diamond cubic silicon, C_{Si}–Cr_{i} center, charge 0, spin 2, about Cs symmetry, nucleus: Si with 3 Si at 2.31 to 2.36 Å and 1 Cr at 2.39 Å, 2.39 Å from the atom with the most spin by r2SCAN on HSE06 geometries (remark: the isotropic part lacks core polarization) → A_iso(²⁹Si) 35.2 MHz, ²⁹Si dipolar hyperfine coupling T (A∥ = a_iso + 2T) 3.72 MHz
3C-silicon carbide, B_{C}, 3C polytype, charge +1, spin 1, about C3v symmetry, nucleus: Si with 3 C at 1.89 Å and 1 B at 1.93 Å, 1.93 Å from the atom with the most spin by DD-PBE0 on HSE06 geometries (remark: the ground state is unsure; the isotropic part lacks core polarization) → A_iso(²⁹Si) 17.4 MHz, ²⁹Si dipolar hyperfine coupling T (A∥ = a_iso + 2T) 0.51 MHz
β-silicon nitride in P6_3/m, As_{N}, charge -1, spin 1/2, on the N site with 3 Si at a mean 1.74 Å, about C1 symmetry, nucleus: Si with 3 N at 1.75 to 1.77 Å, 1 As at 2.25 Å and 1 Si at 2.44 Å, with the most spin by PBEsol on HSE06 geometries (remark: this charge is never the stable one; the isotropic part lacks core polarization) → A_iso(²⁹Si) -279 MHz, ²⁹Si dipolar hyperfine coupling T (A∥ = a_iso + 2T) -31.7 MHz